CuNiSbS3 (P212121): calculated and measured properties

### Density
| source | value | notes |
|---|---|---|
| measured | 4.966 g/cm³ | lapieite, calculated from X-ray cell |
| measured | 4.97 g/cm³ | lapieite |
| HSE06 | 4.814 g/cm³ | calculated |
| r2SCAN | 5.02 g/cm³ | calculated |
| r²SCAN+rVV10 | 5.13 g/cm³ | calculated |